DFT results

Calculations on PdNi5B2 [Immm] with MACE-MPA-0 (machine-learned potential) yield a frequency of the lowest Γ-point optical mode (negative values denote imaginary frequencies) of 115.5 cm^-1.

With PET-MAD-S 1.6 (machine-learned potential), we obtain for InSeS [P21/c] a frequency of the lowest Γ-point optical mode (negative values denote imaginary frequencies) of 43.88 cm^-1.

Calculations on Na2WBr6 [Fm-3m, No. 225] with MACE-MPA-0 (machine-learned potential) yield a frequency of the lowest Γ-point optical mode (negative values denote imaginary frequencies) of -68.30 cm^-1.

Calculations on Pb2AlTaO6 [P4/mmm] with SevenNet-l3i5 (machine-learned potential) yield a frequency of the lowest Γ-point optical mode (negative values denote imaginary frequencies) of 20.30 cm^-1.

Calculations on In2B2P3As [P3m1, No. 156] with PET-MAD-S 1.6 (machine-learned potential) yield a frequency of the lowest Γ-point optical mode (negative values denote imaginary frequencies) of -32.74 cm^-1.

Calculations on Sc2BC2 [I4/mmm, No. 139] (biaxial ε∥ = +1.5%, (001) plane) with r2SCAN yield a frequency of the lowest Γ-point optical mode (negative values denote imaginary frequencies) of 207.8 cm^-1.

Calculations on CrNi6Bi [P4/mmm, No. 123] with MACE-MPA-0 (machine-learned potential) yield a frequency of the lowest Γ-point optical mode (negative values denote imaginary frequencies) of 78.70 cm^-1.

Calculations on Ti5Mg3 [Cmmm, No. 65] with PBEsol yield a frequency of the lowest Γ-point optical mode (negative values denote imaginary frequencies) of 67.57 cm^-1.

Calculations on ZrHfCrC [P-6m2, No. 187] with SevenNet-l3i5 (machine-learned potential) yield a frequency of the lowest Γ-point optical mode (negative values denote imaginary frequencies) of 39.79 cm^-1.

With SevenNet-0 (machine-learned potential), we obtain for AgZn2GaO4 [I-42m, No. 121] a frequency of the lowest Γ-point optical mode (negative values denote imaginary frequencies) of 66.57 cm^-1.

Calculations on LaAg2BiS4 [P2/m] with MACE-MPA-0 (machine-learned potential) yield a frequency of the lowest Γ-point optical mode (negative values denote imaginary frequencies) of 21.89 cm^-1.

With PET-OMAD-S (machine-learned potential), we obtain for Nb2Ru5 [R-3m, No. 166] a frequency of the lowest Γ-point optical mode (negative values denote imaginary frequencies) of 30.94 cm^-1.

With PBEsol, we obtain for KLiCdSe2 [C2/m, No. 12] a frequency of the lowest Γ-point optical mode (negative values denote imaginary frequencies) of 34.19 cm^-1, an orientationally averaged electronic relative permittivity εr,∞ of 4.911 and a directionally averaged long-wavelength refractive index of 2.216.

Calculations on HfTiFe3Sb2 [R3m, No. 160] with MACE-MPA-0 (machine-learned potential) yield a frequency of the lowest Γ-point optical mode (negative values denote imaginary frequencies) of 107.3 cm^-1.

Calculations on potassium hexafluoroantimonate [R-3, No. 148] (same cell size and shape as KUF6) with HISS yield a frequency of the lowest Γ-point optical mode (negative values denote imaginary frequencies) of 34.60 cm^-1.

Calculations on CdN6 [P21/c, No. 14] with PET-OMat-S+D3(BJ) (machine-learned potential) yield a frequency of the lowest Γ-point optical mode (negative values denote imaginary frequencies) of -29.64 cm^-1.

With PET-MAD-S 1.6 (machine-learned potential), we obtain for ordered MgSn0.5Si0.5As2 [I-42m, No. 121] a frequency of the lowest Γ-point optical mode (negative values denote imaginary frequencies) of 73.58 cm^-1.

Calculations on magnesium hafnate [P4mm, No. 99] with MACE-MPA-0 (machine-learned potential) (remark: doubtful: it relaxed to a cell whose proportions differ from the given one's by over 8%) yield a frequency of the lowest Γ-point optical mode (negative values denote imaginary frequencies) of 117.9 cm^-1.

With PBEsol, we obtain for BaTeBr [Immm, No. 71] a frequency of the lowest Γ-point optical mode (negative values denote imaginary frequencies) of -26.41 cm^-1.

With PET-MAD-S 1.6 (machine-learned potential), we obtain for MgSb4 [P21/c, No. 14] a frequency of the lowest Γ-point optical mode (negative values denote imaginary frequencies) of 52.03 cm^-1.

With N12, we obtain for AuRhSe2 [P63/mmc, No. 194] a frequency of the lowest Γ-point optical mode (negative values denote imaginary frequencies) of 22.19 cm^-1.

Calculations on Ta6V2Au [Immm, No. 71] with PBEsol yield a frequency of the lowest Γ-point optical mode (negative values denote imaginary frequencies) of 75.83 cm^-1.

With PET-OMat-S (machine-learned potential), we obtain for MoV2C [Cmcm, No. 63] a frequency of the lowest Γ-point optical mode (negative values denote imaginary frequencies) of 142.1 cm^-1.

With PBEsol, we obtain for CrPt4Ni3 [I4/mmm, No. 139] a frequency of the lowest Γ-point optical mode (negative values denote imaginary frequencies) of 85.42 cm^-1.